{"formula": "WP2 (tungsten diphosphide)", "sg": "Immm, #71", "xc": "vdW-DF", "density of states within about 0.2 eV of the Fermi energy [states/eV per atom]": 0.519}
{"formula": "V4GaGe", "sg": "P4/mmm, #123", "xc": "PBEsol", "density of states within about 0.2 eV of the Fermi energy [states/eV per atom]": 0.766}